When an O atom (bonded to 3 In and 1 Ga; 2.75 Å from the defect) at an O vacancy holding two H (charge 0; as two H on metals; the missing O was bonded to 1 In and 2 Zn; nearest metals Zn at 2.2 Å, In at 2.2 Å, Zn at 2.4 Å, In at 2.9 Å and Zn at 3.2 Å) in amorphous InGaZnO_x (In/Ga/Zn molar ratio 2/1/3) is calculated with HSE06 on r2SCAN geometries (remark: such values missed their lab check; a learned potential made the glass; the sign means little, as η is near 1), the ¹⁷O NMR quadrupolar coupling parameter C_Q is -3.08 MHz.
We ran DFT (r2SCAN) on an O atom (bonded to 1 In and 3 Zn; to 1 In and 4 Zn without the defect; 2.48 Å from the defect) at an O vacancy holding one H (charge +1; as H on metal; the missing O was bonded to 2 In and 2 Zn; nearest metals Zn at 1.8 Å, In at 2.2 Å, In at 2.4 Å, Zn at 2.6 Å and Zn at 3.0 Å) in amorphous indium-zinc oxide (1:3 In:Zn) (remark: such values missed their lab check; a learned potential made the glass; the sign means little, as η is near 1) and found that its ¹⁷O NMR quadrupolar coupling parameter C_Q is -1.17 MHz and its EFG tensor asymmetry is 0.90.
When an O atom (bonded to 1 In, 1 Ga and 1 Zn; 2.87 Å from the defect) at an O vacancy holding one H (charge -1; as H on metal; the missing O was bonded to 3 In and 1 Ga; nearest metals In at 1.6 Å, In at 1.8 Å, In at 2.2 Å, Zn at 3.5 Å and Ga at 3.6 Å) in amorphous InGaZnO4 (a-InGaZnO4) is calculated with DFT (r2SCAN) (remark: such values missed their lab check; a learned potential made the glass; metals trap two of the electrons, and in HSE06 such forms are almost never as stable as charge +1), the ¹⁷O NMR quadrupolar coupling parameter C_Q is 3.89 MHz and the EFG tensor asymmetry is 0.20.
When an O atom (bonded to 1 In and 2 Ga; 3.36 Å from the defect) at interstitial H (charge -1; as a hydroxyl; nearest metals Ga at 2.5 Å, In at 2.5 Å, Ga at 2.6 Å, Ga at 3.0 Å and Ga at 3.0 Å) in amorphous InGaZnO_x (In/Ga/Zn molar ratio 2/3/1) is calculated with HSE06 on r2SCAN geometries (remark: such values missed their lab check; a learned potential made the glass; it may ionize in a larger cell; metals trap two of the electrons, and in HSE06 such forms are almost never as stable as charge +1), the ¹⁷O NMR quadrupolar coupling parameter C_Q is 5.95 MHz.
We ran DFT (r2SCAN) on an O atom (bonded to 4 In; to 3 In without the defect; 2.95 Å from the defect) at interstitial H (charge -1; as a hydroxyl; nearest metals In at 2.4 Å, In at 2.6 Å, In at 2.6 Å, Ga at 2.7 Å and In at 3.0 Å) in amorphous InGaZnO_x (In/Ga/Zn molar ratio 5/1/3) (remark: such values missed their lab check; a learned potential made the glass; the structure isn't a minimum in HSE06; it may ionize in a larger cell; metals trap two of the electrons, and in HSE06 such forms are almost never as stable as charge +1) and found that its ¹⁷O NMR quadrupolar coupling parameter C_Q is 3.09 MHz and its EFG tensor asymmetry is 0.59.
We ran HSE06 on r2SCAN geometries on an O atom (bonded to 1 In, 1 Ga and 1 Zn at 1.81 to 2.17 Å) (the higher in coupling of 2 such) in amorphous InGaZnO_x (In/Ga/Zn molar ratio 3/1/2) (pristine structure from quench run 7) (remark: such values missed their lab check; a learned potential made the glass) and found that its ¹⁷O NMR quadrupolar coupling parameter C_Q is 5.44 MHz.
We ran HSE06 on r2SCAN geometries on an O atom (bonded to 2 In, 1 Ga and 1 Zn at 1.86 to 2.39 Å) in amorphous InGaZnO_x (In/Ga/Zn molar ratio 1/3/2) (pristine structure from quench run 2) (remark: such values missed their lab check; a learned potential made the glass) and found that its ¹⁷O NMR quadrupolar coupling parameter C_Q is -2.65 MHz.
When an O atom (bonded to 1 In and 3 Zn; 3.12 Å from the defect) at an O vacancy (charge +2; the missing O was bonded to 1 In and 3 Zn; nearest metals In at 2.1 Å, Zn at 2.3 Å, Zn at 2.5 Å, Zn at 2.8 Å and Ga at 3.4 Å) in amorphous InGaZnO_x (In/Ga/Zn molar ratio 1/1/2) is calculated with LAK on r2SCAN geometries (remark: such values missed their lab check; a learned potential made the glass), the ¹⁷O NMR quadrupolar coupling parameter C_Q is 1.53 MHz.